DFT results

Al on Ge's site next to interstitial H in α-quartz GeO2 [P3121] (charge +1, spin 1/2, about C1 symmetry, nucleus: Ge with 4 O at 1.73 to 1.75 Å, 4.02 Å from the atom with the most spin) was studied in r2SCAN on HSE06 geometries (remark: HSE06, which gave the structure, may spread the hole too far; the isotropic part lacks core polarization), where its isotropic ⁷³Ge hyperfine constant equals 5.92 MHz and its uniaxial part (A∥ − A$_{iso}$)/2 of the Ge-73 hyperfine tensor equals -0.12 MHz.